Simulation summary

Calculations on a surface N atom (bonded to 3 Si, and to Zr of the adsorbate; 1.5 Å below the adsorbate-free surface's top heavy atom) beside intact adsorbed ZrCl4 on amorphous Si3N4 with 4.3 NH2 and 4.3 NH per nm² (coverage 0.86 per nm²) with PBEsol ΔSCF on r²SCAN+rVV10 geometries (remark: its lab check passed, but had no case like this; one small patch, and a learned potential made the glass; the surface is metastable, as it has a lower form) yield a core-level N 1s binding energy (from the vacuum level of the adsorbate-free surface, calibrated to one measured line) of 402.06 eV and a core-level N 1s binding-energy shift (relative to the substrate's own line) of 0.90 eV.

With PBEsol ΔSCF on r²SCAN+rVV10 geometries, we obtain for an N atom (in C6H20GeHfN3O3; bonded to 2 C and Hf; one of 3 alike) of the adsorbed product of the step Ge-O-H* + Hf(NMe2)4 → Ge-O-Hf(NMe2)3* + HNMe2 (earlier: GeCl4 binds at O-H and loses Cl as HCl, then H2O replaces the grafted group's Cl with OH, releasing HCl (three times)) on α-cristobalite SiO2 (101) with silanol number α_OH = 4.9 nm⁻² (single silanols) (coverage 0.61 × 10¹⁴ cm⁻²) (remark: its lab check passed, but had no case like this; the product may have lower forms) a core-level N 1s binding energy (from the vacuum level of the adsorbate-free surface, calibrated to one measured line) of 403.08 eV.